First-principles data

Calculations on SnScSbS5 (space group P2_1/m, No. 11) with HSE06+D3 yield a theoretical least direct gap of 1.64 eV and a density of 4.20 g/cm³. With r2SCAN meta-GGA, we obtain for WRuO4 (space group P2_1, No. 4) a density of 8.91 g/cm³, an energy above competing phases of 62 meV/atom, a cohesive energy of 6.05 eV/atom and a states at Fermi level of 0.14 per eV per atom.